Simulation summary

rhombohedral ordered Sc0.5In0.25Ga0.25N in R3m by DFT-r2SCAN => volume 11.2 Å^3/atom
orthorhombic HfNbWAl9 in Fmm2 by PET-OMAD-S (machine-learned potential) (remark: without LO-TO splitting) => maximum zone-center phonon frequency (no LO-TO splitting) 370 cm⁻¹
Sr3AlPO3 in P63/mmc by mTASK => electron band mass 0.34 m_0
trigonal ordered Sc0.25Al0.75N in P3m1, -2% biaxial strain in the (0001) plane by DFT-r2SCAN => strain energy 11.51 meV per atom, average in-plane stress (σxx + σyy)/2 (tensile > 0) -8.133 GPa
W3Al2Si4 in C2 by TM => electronic DOS in a window of about ±0.2 eV centered on the Fermi energy 0.407 states/eV per atom
monoclinic BeCdHgTe3 in Cm by DFT-PBEsol => volume 29.6 Å^3/atom
K2Cd2OSe2 in C2/m by DFT-HSE06 => lowest ω_opt(Γ) (< 0 if imaginary) 63.19 cm⁻¹
rhombohedral ordered Mg0.25Hg0.5Zn0.25Se in R3m, +2.4% uniaxial strain along [0001] by HISS+SOC => calculated minimum direct band gap 1.111 eV, strain energy 3.547 meV per atom, uniaxial stress (tension positive) 1.822 GPa
monoclinic C2I4S2 in P21/c by HSE06+D3(BJ) => volume 29.1 Å^3/atom
tetragonal MgAg2GeSe4 in I-4, +0.8% uniaxial strain along [100] by DFT-PBEsol => strain energy 0.129 meV per atom, uniaxial stress (tension positive) 0.205 GPa
tetragonal Al8Si in I4/mmm by rSCAN => electronic DOS in a window of about ±0.2 eV centered on the Fermi energy 0.383 states/eV per atom
chalcopyrite CuBSe2, +3% uniaxial strain along [110] by DFT-PBEsol (remark: doubtful) => average electronic part of the relative permittivity 9.952, n∞ (orientational average) 3.155